| Crystal | Space group | Functional | Result |
|---|---|---|---|
| CaNbO3 | Pnma | PBEsol | average volume per atom 12 Å^3/atom |
| PtSnSe4 | C2/m | LDA | theoretical band gap 0.2 eV |